At the OFR2 level, Gd2CuO4 (I4/mmm) shows a net magnetic moment μ of 2.00 Bohr magnetons per atom.
According to rev-vdW-DF2, Zr2HfSn2Se10 (P3m1) has a computed minimum direct band gap of 0.782 eV.